{"compound": "a-InGaZnO4 (cooling rate 3 K/ps)", "system": "O atom (bonded to 2 In and 1 Ga at 1.82 to 2.18 Å), defect-free, melt-quenched sample 7", "method": "r2SCAN with semicore states", "remark": "such values missed their lab check; a learned potential made the glass", "¹⁷O quadrupolar coupling constant C_Q [MHz]": 4.35}